Calculated properties

uncovered (111) face of iridium, surface Ir atom (bonded to 9 Ir, and to N of the adsorbate; 0.2 Å above the adsorbate-free surface's top heavy atom; one of 2 alike) beside intact adsorbed Ta(NMe2)5, coverage 0.98 per nm²
functional: RPBE ΔSCF on r²SCAN+rVV10 geometries
remark: its lab check passed, but had no case like this; partly dissociated, with a bond stretched by over 18%
Ir 4f7/2 core-electron binding energy (CEBE) from E_F on a scale anchored to one measured line: 60.61 eV
Ir 4f7/2 CLS relative to the substrate component: -0.20 eV